{"compound": "LiNaO6Ta2", "space_group": "R3, rhombohedral", "system": "neutral antisite lithium on the sodium sublattice, 40-atom cell", "method": "DFT-PBE", "calculated widest gap in the density of states around EF [eV]": 3.378, "calculated energy of the lowest unoccupied state relative to the highest occupied state [eV]": 3.378}